Calculated properties

[SCAN] L12 Pt3Ag (Pm-3m): average v_F = 4.239 10⁵ m/s
[WC] LaSbAs (P-6m2) (remark: doubtful): average v_F = 6.389 10⁵ m/s
[MS1] MgCd2Sn (#123) (remark: doubtful): average v_F = 11.52 10⁵ m/s
[r2SCAN+rVV10] Ru2RhNi (#10): average v_F = 3.724 10⁵ m/s, Drude ħω_p (rms average over x, y and z) = 7.555 eV, ⟨ρλ⟩ (orientational average) = 4.607 10⁻¹⁶ Ω m²